When Ca2AuCu4As3 (space group P-4m2, no. 115) (ε_biax = +1.2% in the (001) plane) is calculated with DFT-r2SCAN, the lattice constant a is 4.196 Å, the unit-cell edge length c is 10.18 Å, the density is 7.003 g cm⁻³, the mean nearest-neighbor separation is 2.569 Å, the min. Cu–1NN distance is 2.326 Å and the longest center-to-vertex distance in the Cu coordination polyhedron is 2.527 Å. We ran rSCAN on PbTaNO2 (space group P4/mmm, no. 123) and found that its volume per atom is 13.3 Å³ per atom. We ran DFT-r2SCAN on Mg5Pd4Ni (space group P4/mmm, no. 123) and found that its formation energy from the elements is -0.61 eV/atom. When BaGd2S3 (space group C2/m, no. 12) is calculated with DFT-HSE06, the formation energy from the elements is -2.18 eV/atom. We ran AM05 on VBiO3 (space group Pm-3m, no. 221) (with the lattice vectors of AlBiO3) and found that its density of states within about 0.2 eV of the Fermi energy is 0.486 states/eV per atom and its maximum local spin moment is 0.000 μB. When NbMnRuGa (space group F-43m) (-1.5% biaxial strain in the (001) plane) is calculated with DFT (LDA), the density of states within about 0.2 eV of the Fermi energy is 0.932 states/eV per atom, the mean carrier speed at the Fermi energy is 2.310 10⁵ m/s, the spin polarisation near the Fermi level is -57.51 %, the maximum local spin moment is 0.698 μB, the MAE (positive for easy axis) is 0.001 meV/atom and the magnetocrystalline anisotropy energy density (positive for an easy axis) is 0.010 MJ/m³. We ran DFT-PBEsol on TcCuF6 (space group R-3, no. 148) (ε_biax = +0.75% in the (0001) plane) and found that its E(ε) − E(0) is -0.069 meV/atom and its avg. in-plane stress (+ = tension) is 0.290 GPa. We ran TASK on Ti2CoAl5 (space group P4/mmm) (at 4.5 GPa) (remark: doubtful: the run may have ended in a false, metastable or unconverged electronic or spin state) and found that its density of states within about 0.2 eV of the Fermi energy is 0.427 states/eV per atom, its spin polarisation near the Fermi level is -34.38 % and its maximum local spin moment is 1.321 μB. We ran DFT-PBEsol on Co5Ir (space group P4/mmm, no. 123) and found that its formation energy from the elements is 0.06 eV/atom. We ran ωB97X on Mg2Hg4SSe5 (space group P3m1, no. 156) (ε_biax = -2% in the (0001) plane) and found that its calculated direct gap Eg,dir is 4.481 eV. When Pt2Pd3Si4 (space group P3m1) is calculated with DFT (LDA), the calculated band-gap energy is 0.00 eV. We ran HSE06+D3 on C7H9NO2Se (space group P1, no. 1) (+2.4% axial strain along [001] at fixed cross-section) (remark: doubtful: a control may not isolate what it is meant to, or may not be quite as described) and found that its calculated direct gap Eg,dir is 5.222 eV, its E(ε) − E(0) is 0.261 meV/atom and its uniaxial stress (tension positive) is 0.815 GPa. We ran DFT (LDA) on Co2Pt2PdNi (space group P4mm, no. 99) (+1.5% equibiaxial strain in (001), other strain components zero) and found that its magnetic moment is 0.91 μB/atom. When B4NP2As (space group P3m1, no. 156) (under 10 GPa) is calculated with SG4, the calculated band-gap energy is 0.00 eV. We ran SevenNet-l3i5 (machine-learned potential) on AuBiOSe (space group P4/nmm, no. 129) and found that its volume per atom is 19.5 Å³ per atom. We ran DFT-r2SCAN on RhGe2 (space group Fm-3m, no. 225) and found that its density of states within about 0.2 eV of the Fermi energy is 0.377 states/eV per atom, its mean carrier speed at the Fermi energy is 7.982 10⁵ m/s, its polycrystalline shear modulus in the Voigt-Reuss-Hill approximation is 19.44 GPa, its E_VRH is 55.74 GPa, its second-order elastic constant C11 is 160.0 GPa and its second-order elastic constant C12 is 129.6 GPa.